First-principles data

Formula; Symmetry; System; Theory; Remark; Result
Ni3AgSn3; Cm; -; HISS; -; density of states within about 0.2 eV of the Fermi level 0.332 states/eV per atom
Nb3MoRu2; -; (010) slab, slab thickness ca. 13 Å, Miller indices {110} in the underlying cubic lattice, Ni substitution at the outermost Ru positions; HISS; -; density of states within about 0.2 eV of the Fermi level 0.570 states/eV per atom
tetragonal MgIr4; I4/m; -; PBEsol; -; "density of states within about 0.2 eV of the Fermi level 0.659 states/eV per atom; shear modulus (Hill average) 158.4 GPa; Young's modulus (Hill average) 398.8 GPa; elastic constant C11 436.1 GPa; elastic constant C12 179.3 GPa; elastic constant C13 199.7 GPa"
rhombohedral Ru2Ir2Co(11-20) slab; R3m; 5.3 Å thick film; r2SCAN; doubtful; "density of states within about 0.2 eV of the Fermi level 1.040 states/eV per atom; spin polarisation near the Fermi level -12.08 %; largest spin moment on one atom 2.090 μB"
tetragonal Ba2Au(100) slab; I4/mcm; 11.8 Å thick film; HSE06; -; density of states within about 0.2 eV of the Fermi level 0.675 states/eV per atom
hexagonal La2Rh3Zn(10-10) slab; P63/mmc; 4.8 Å thick film; r2SCAN+SOC; -; density of states within about 0.2 eV of the Fermi level 0.969 states/eV per atom
tetragonal Zr4NbPd3(110) slab; P4/mmm; 7.2 Å thick film; HSE06; -; density of states within about 0.2 eV of the Fermi level 0.981 states/eV per atom
tetragonal Fe2PtAu(110) slab; P4/mmm; 3.8 Å thick film; PBEsol; -; "density of states within about 0.2 eV of the Fermi level 0.913 states/eV per atom; spin polarisation near the Fermi level -63.75 %; largest spin moment on one atom 2.986 μB"
hexagonal Mg3La3PdIn2(10-10) slab; P-62m; 6.6 Å thick film; PBEsol; doubtful; density of states within about 0.2 eV of the Fermi level 1.403 states/eV per atom
orthorhombic SrCa2Zn2; Cmmm; -; r2SCAN+SOC; -; density of states within about 0.2 eV of the Fermi level 0.780 states/eV per atom
orthorhombic Y2InN(001) slab; Cmcm; 9.6 Å thick film; r2SCAN+D3(BJ); -; density of states within about 0.2 eV of the Fermi level 0.541 states/eV per atom
KAgF3; Pnma; (001) surface, 12.0 Å film; r2SCAN; -; density of states within about 0.2 eV of the Fermi level 0.239 states/eV per atom
orthorhombic AgSn5(010) slab; Cmmm; 22.0 Å thick film; MS-B86bl; doubtful; density of states within about 0.2 eV of the Fermi level 0.443 states/eV per atom
trigonal Ru3RhPt2(11-20) slab; P3m1; 8.1 Å thick film; HSE03; -; density of states within about 0.2 eV of the Fermi level 1.110 states/eV per atom
MgGa2; -; (0001) slab, ~10 Å thick, outermost Ga replaced by Sn; HSE06; -; density of states within about 0.2 eV of the Fermi level 0.302 states/eV per atom
orthorhombic Ni4ZnO5; Immm; -; vdW-DF; not the ground state; "density of states within about 0.2 eV of the Fermi level 0.357 states/eV per atom; spin polarisation near the Fermi level 9.10 %; largest spin moment on one atom 1.528 μB"